First-principles data

Within HSE12s, a neutral Rh vacancy in RhPdO2 [R-3m] (28-atom cell) (remark: doubtful: a missing or small moment may come from starting with too little spin, or none) is found to have a DOS within ~0.4 eV of EF of 0.333 states/eV per atom.